Computed values

compound; space group; case; method; remark; result
SiC; P6_3mc, #186; one Al atom replacing Si at a (6,2) stacking fault (double Shockley type) on the (0001) plane, 4H stacking, Zhdanov indices ordered towards the Si face, total charge -1 e; r2SCAN (VASP); "not checked against measurements; uncertain by about 0.01 eV from the potential step across the fault"; "segregation energy (on the site nearest the fault plane, negative if bound, from the bulk's hexagonal site, from the side of the polar fault on which the guest's energy is lower) 0.212 eV; segregation energy (on the lowest site near the fault, negative if bound, from the bulk's hexagonal site, from the side of the polar fault on which the guest's energy is lower) 0.074 eV"
Ru; P6_3/mmc, #194; Si substituting for Ru at the (10-11) coherent twin boundary; RPBE on r2SCAN geometries; not checked against measurements; segregation energy at the smaller site in the fault plane (negative = bound) -0.742 eV